Computed values

Within optB88-vdW//rev-vdW-DF2, the bond scission of adsorbed Al(CH₃)Br that gives Al(CH₃)* and Br* on molybdenum (111) (remark: this method puts whole depositions too far uphill) is found to have a reaction energy with each species adsorbed separately of -0.34 eV. The reaction O-H* + MoOCl4 → O-MoOCl3* + HCl at a full inhibitor layer of ethanol (bound by EtOH + OH* → C2H5O* + H2O; 5.4 per nm²) on amorphous Al2O3 with 7.2 OH per nm² (1.11 nm² cell) was studied in r²SCAN+rVV10 (remark: not checked against measurements; one patch of a glass that a learned potential made; the separated products may be too high; the slab has a lower form), where its reaction energy from the separated reactants to the separated products equals -0.42 eV.